Calculated properties

the aqueous cleavage of the Si-O bond of Si(OSiH3)F2-OSiH3 (a cluster model of SiO2) by H3PO4 with H3O⁺, 3 further explicit waters, etchant at 1 mol/L, its parts already together, associative path
functional: ωB97M-V/SMD//B3LYP-D4
remark: this method missed its lab check
Gibbs free energy of association of the separated reactants into the reactant complex at 25 °C: 31.9 kJ mol⁻¹
ΔG of TS1 for Si-O bond formation at 25 °C with respect to the separate reactants: 60.6 kJ mol⁻¹
ΔG(IM2) relative to isolated reactants (adduct, T = 25 °C): 56.0 kJ mol⁻¹
Gibbs energy of the third reaction intermediate (adduct) minus the summed Gibbs energies of the individual reactants at 25 °C: 65.7 kJ mol⁻¹
G(TS3, Si-O breaking) − ΣG(isolated reactants) at 25 °C: 69.9 kJ mol⁻¹

aqueous cleavage of the Si-C bond of SiF3-CH2SiH3 (a cluster model of SiC or SiCO) by F⁻ with NH4⁺, 3 extra explicit H2O, [preassociated etchant] = 1 M, associative mechanism
functional: r²SCAN-D4/SMD//B3LYP-D4
remark: this method missed its lab check
Gibbs free energy of association of the separated reactants into the reactant complex at 25 °C: 48.8 kJ mol⁻¹
Gibbs energy of the first transition state relative to the separated reactants (Si-F forms and Si-O forms, 25 °C): 74.0 kJ/mol
ΔG of the adduct intermediate with respect to the separate reactants at 25 °C: 11.4 kJ mol⁻¹
Gibbs free energy change ΔG on going from the separated reactants to the second TS (Si–C scission and hydrogen transfer) at 25 °C: 99.1 kJ mol⁻¹
G_rel of the product complex (25 °C, reference: infinitely separated reactants): -102.9 kJ mol⁻¹

Si–Si bond oxidation in SiF3-SiH2F (Si cluster model) by aqueous HO2⁻, reactants plus 3 explicit H2O, etchant conc. 1 M, multistep oxidative route
functional: r²SCAN-D4/SMD//B3LYP-D4
remark: this method missed its lab check
Gibbs free energy of association of the separated reactants into the reactant complex at 25 °C: 11.5 kJ mol⁻¹
first transition-state Gibbs energy referenced to infinitely separated reactants (silicon–oxygen bond formation and 2 hydrogen transfers, 25 °C): 10.8 kJ mol⁻¹
free-energy difference at 25 °C (first intermediate, an adduct, minus separated reactants): -80.2 kJ mol⁻¹
Gibbs energy of the second transition state relative to the separated reactants (Si-O forms, Si-O breaks and H transfer, 25 °C): -40.0 kJ/mol
ΔG_INT2 vs. infinitely separated reactants, intact bond, 25 °C: -66.9 kJ mol⁻¹
free-energy level of the third transition state relative to the separated reactants, Si-O bond making with Si-Si and O-O scission and H transfer, 25 °C: -77.5 kJ mol⁻¹

HCl-induced splitting of AlCl2(H2O)-PH2 (AlP model cluster) at its Al–P bond under aqueous conditions, pathway with the new ligand coordinating to the metal first, 3 additional explicit waters, preformed etchant complex at 1 mol/L
functional: r²SCAN-D4/SMD//B3LYP-D4
remark: this method missed its lab check; includes the metal's uptake of water; the metal may hold too few waters
Gibbs free energy of association of the separated reactants into the reactant complex at 25 °C: 0.7 kJ mol⁻¹
G_rel of the first TS (H transfer) at 25 °C, referenced to the free reactants: 4.7 kJ mol⁻¹
relative Gibbs free energy of INT1 vs. separated reactants (bond intact, no new non-water group on the metal, 25 °C): -94.4 kJ mol⁻¹
free energy of the second transition state (formation of the Al–Cl bond) relative to the isolated reactants at 25 °C: -40.8 kJ mol⁻¹
Gibbs free energy of the second intermediate (bond intact, new non-water ligand on the metal) relative to the separated reactants at 25 °C: -68.6 kJ mol⁻¹
G(TS3, Al-P breaking) − ΣG(isolated reactants) at 25 °C: -64.7 kJ mol⁻¹

scission of the B–O bond in the borosilicate glass model cluster B(OH)2-OSi(OH)3 by aqueous OH⁻, associative pathway, 4 additional explicit waters, etchant concentration 1 mol/L
functional: r²SCAN-D4/SMD//B3LYP-D4
remark: this method missed its lab check
Gibbs free energy of association of the separated reactants into the reactant complex at 25 °C: -31.7 kJ mol⁻¹
free energy of TS1 (B–O formation with H transfer) relative to the isolated reactants at 25 °C: 2.4 kJ mol⁻¹
ΔG of the adduct intermediate with respect to the separate reactants at 25 °C: -34.9 kJ mol⁻¹
Gibbs free energy of TS2 (B–O bond cleavage) relative to the separated reactants at 25 °C: 3.7 kJ mol⁻¹
G_rel of the product complex (25 °C, reference: infinitely separated reactants): -30.5 kJ mol⁻¹

Si–Si bond rupture in aqueous medium with OH⁻ as the etching species (silicon represented by the cluster Si(SiH3)(OH)2–SiH3), associative pathway, 4 additional explicit waters, etchant concentration 1 mol/L
functional: PBE0-D3(BJ)/SMD//B3LYP-D4
remark: this method missed its lab check
Gibbs free energy of association of the separated reactants into the reactant complex at 25 °C: -24.2 kJ mol⁻¹
ΔG of TS1 for Si-O bond formation at 25 °C with respect to the separate reactants: 37.9 kJ mol⁻¹
free-energy difference at 25 °C (first intermediate, an adduct, minus separated reactants): 16.5 kJ mol⁻¹
ΔG(IM2) relative to isolated reactants (bond cleaved, new group on central atom, T = 25 °C): -11.6 kJ mol⁻¹
TS3 free energy referenced to the free reactants (H transfer, 25 °C): -10.3 kJ mol⁻¹
G_rel of the product complex (25 °C, reference: infinitely separated reactants): -106.4 kJ mol⁻¹

SiH2(OH)-GeH3 + NH4⁺/F⁻ (aqueous Si–Ge cleavage, SiGe cluster model), 3 extra explicit H2O, [preassociated etchant] = 1 M, associative mechanism
functional: PBE0-D3(BJ)/SMD//B3LYP-D4
remark: this method missed its lab check
Gibbs free energy of association of the separated reactants into the reactant complex at 25 °C: 12.2 kJ mol⁻¹
ΔG of TS1 for Si-F bond formation at 25 °C with respect to the separate reactants: 41.1 kJ mol⁻¹
free-energy difference at 25 °C (first intermediate, an adduct, minus separated reactants): 30.8 kJ mol⁻¹
Gibbs free energy of TS2 (Si–Ge bond cleavage) relative to the separated reactants at 25 °C: 42.6 kJ mol⁻¹
ΔG(IM2) relative to isolated reactants (bond cleaved, new group on central atom, T = 25 °C): 27.5 kJ mol⁻¹
TS3 free energy referenced to the free reactants (H transfer, 25 °C): 24.4 kJ mol⁻¹

aqueous cleavage of the Si-O bond of Si(OH)-O at a corner of the cube Si8O12, whose other corners bear H (a cluster model of SiO2) by HF, associative pathway, 3 additional explicit waters, etchant concentration 1 mol/L
functional: LC-ωPBE-D3(BJ)/SMD//B3LYP-D4
remark: this method missed its lab check
Gibbs free energy of association of the separated reactants into the reactant complex at 25 °C: 21.7 kJ mol⁻¹
free energy of TS1 (Si–F formation with H transfer) relative to the isolated reactants at 25 °C: 62.1 kJ mol⁻¹
ΔG of the adduct intermediate with respect to the separate reactants at 25 °C: 57.0 kJ mol⁻¹
Gibbs free energy of TS2 (Si–O bond cleavage with 2 H transfers) relative to the separated reactants at 25 °C: 62.9 kJ mol⁻¹
G_rel of the product complex (25 °C, reference: infinitely separated reactants): 14.0 kJ mol⁻¹

aqueous-phase Si–F hydrolysis of Si(OH)3-F by H2O, 1 additional explicit water molecule(s), neat water, associative pathway
functional: DLPNO-CCSD(T)/CBS//B3LYP-D4 plus ωB97M-V/SMD solvation
remark: this method missed its lab check
Gibbs free energy of association of the separated reactants into the reactant complex at 25 °C: 10.8 kJ mol⁻¹
ΔG of the adduct intermediate with respect to the separate reactants at 25 °C: 40.8 kJ mol⁻¹
Gibbs free energy of TS2 (Si–F bond cleavage with 2 H transfers) relative to the separated reactants at 25 °C: 106.9 kJ mol⁻¹
G_rel of the product complex (25 °C, reference: infinitely separated reactants): 43.7 kJ mol⁻¹

aqueous cleavage of the Si-O bond of Si(OH)2-O in the ring Si(OH)2O(SiH2O) (a cluster model of strained SiO2) by H3PO4 with H3O⁺, 3 extra explicit H2O, [preassociated etchant] = 1 M, associative mechanism
functional: r²SCAN-D4/SMD//B3LYP-D4
remark: this method missed its lab check
Gibbs free energy of association of the separated reactants into the reactant complex at 25 °C: 22.9 kJ mol⁻¹
ΔG of TS1 for Si-O bond formation at 25 °C with respect to the separate reactants: 31.0 kJ mol⁻¹
ΔG of the adduct intermediate with respect to the separate reactants at 25 °C: 4.9 kJ mol⁻¹
ΔG‡ of the second TS (Si–O scission with H transfer, 25 °C) measured from the separated reactants: 2.5 kJ mol⁻¹
G_rel of the product complex (25 °C, reference: infinitely separated reactants): -74.0 kJ mol⁻¹

oxidation of the Cd–Te bond in the CdTe cluster model Cd(OH)(H2O)2-TeH by H2O2 in aqueous solution, reactants plus 3 explicit H2O, etchant conc. 1 M, multistep oxidative route
functional: r²SCAN-D4/SMD//B3LYP-D4
remark: this method missed its lab check; a structure keeps a stray imaginary mode; includes the metal's uptake of water; the metal may hold too few waters
Gibbs free energy of association of the separated reactants into the reactant complex at 25 °C: -10.4 kJ mol⁻¹
Gibbs energy of the first transition state relative to the separated reactants (Te-O forms, O-O breaks and H transfer, 25 °C): 26.1 kJ/mol
G_rel(INT1), separated-reactant reference, intact bond and no new group other than water on the metal after the oxidant splits, 25 °C: -181.7 kJ mol⁻¹
ΔG(separated reactants → TS2) at 25 °C (H transfer): -188.9 kJ mol⁻¹
second-intermediate Gibbs free energy relative to the reactant asymptote, with the bond whole and no new group other than water on the metal after the oxidant has split, 25 °C: -186.0 kJ mol⁻¹
Gibbs energy of the third activated complex (Cd-O bond forming) minus the summed Gibbs energies of the individual reactants at 25 °C: -176.2 kJ mol⁻¹

Ge-Si bond oxidation of the SiGe model cluster GeH3-SiH3 by aqueous peroxyacetic acid/HF, concerted oxidation pathway, 3 extra explicit waters, 1 mol L⁻¹ pre-associated etchant
functional: ωB97M-V/SMD//B3LYP-D4
remark: this method missed its lab check
Gibbs free energy of association of the separated reactants into the reactant complex at 25 °C: 27.3 kJ mol⁻¹
Gibbs energy of the transition state relative to the separated reactants (Ge-O forms, Si-O forms, Ge-Si breaks, O-O breaks and H transfer, 25 °C): 120.3 kJ mol⁻¹
G_rel of the product complex (25 °C, reference: infinitely separated reactants): -413.2 kJ mol⁻¹

the aqueous cleavage of the In-N bond of InCl2(H2O)-NHIn(OH)2(H2O) (a cluster model of InN) by HF2⁻, 3 further explicit waters, etchant at 1 mol/L, a path on which the metal first binds the new group
functional: ωB97M-V/C-PCM//B3LYP-D4
remark: this method missed its lab check; includes the metal's uptake of water; the metal may hold too few waters; forms with a further bridge, which can be much lower, were left out
Gibbs free energy of association of the separated reactants into the reactant complex at 25 °C: -69.6 kJ mol⁻¹
ΔG of TS1 for In-F bond formation at 25 °C with respect to the separate reactants: -40.1 kJ mol⁻¹
Gibbs free energy change from the separated reactants to the bond-intact intermediate bearing a new non-water ligand on the metal center at 25 °C: -89.6 kJ mol⁻¹
ΔG‡ of the second TS (In–N scission with H transfer, 25 °C) measured from the separated reactants: -30.1 kJ mol⁻¹
G_rel of the product complex (25 °C, reference: infinitely separated reactants): -116.5 kJ mol⁻¹

wet-etch step in which HF and H3O⁺ in water jointly break the Ge-Si bond of the SiGe cluster model GeH3-SiH3, 3 additional explicit water molecules, 1 M preassociated etchant, direct pathway without adduct formation
functional: ωB97M-V/C-PCM//B3LYP-D4
remark: this method missed its lab check
Gibbs free energy of association of the separated reactants into the reactant complex at 25 °C: 47.6 kJ mol⁻¹
G_rel of the TS (Ge–F formation + Ge–Si scission + 3 H transfers, 25 °C, zero at isolated reactants): 208.7 kJ mol⁻¹
G_rel of the product complex (25 °C, reference: infinitely separated reactants): 11.1 kJ mol⁻¹

the aqueous cleavage of the Si-O bond of Si(CH3)2(OH)-OSi(OH)3 (a cluster model of a low-k organosilicate) by OH⁻ with N(CH3)4⁺, 3 further explicit waters, etchant at 1 mol/L, its parts already together, associative path
functional: r²SCAN-D4/SMD//B3LYP-D4
remark: this method missed its lab check
Gibbs free energy of association of the separated reactants into the reactant complex at 25 °C: -39.9 kJ mol⁻¹
free energy of TS1 (Si–O formation with H transfer) relative to the isolated reactants at 25 °C: 41.3 kJ mol⁻¹
ΔG of the adduct intermediate with respect to the separate reactants at 25 °C: 29.1 kJ mol⁻¹
Gibbs free energy of TS2 (Si–O bond cleavage) relative to the separated reactants at 25 °C: 51.0 kJ mol⁻¹
G_rel of the product complex (25 °C, reference: infinitely separated reactants): -20.7 kJ mol⁻¹

Si nitride Si-N bond cleavage by HF2⁻ (SiF3-NHSiH3 cluster, aqueous phase), +1 explicit H2O, [etchant] = 1 M, associative route
functional: PBE0-D3(BJ)/SMD//B3LYP-D4
remark: this method missed its lab check; with so few waters the separated reactants lie too high, so the etchant seems too reactive
Gibbs free energy of association of the separated reactants into the reactant complex at 25 °C: 19.5 kJ mol⁻¹
free-energy difference at 25 °C (first intermediate, an adduct, minus separated reactants): -19.7 kJ mol⁻¹
TS2 free energy at 25 °C referenced to infinitely separated reactants (Si-O bond forming, 2 H transfers): 12.0 kJ mol⁻¹
ΔG(IM2) relative to isolated reactants (adduct, T = 25 °C): -42.5 kJ mol⁻¹
G(TS3, Si-N breaking) − ΣG(isolated reactants) at 25 °C: -18.8 kJ mol⁻¹
G_rel of the product complex (25 °C, reference: infinitely separated reactants): -50.1 kJ mol⁻¹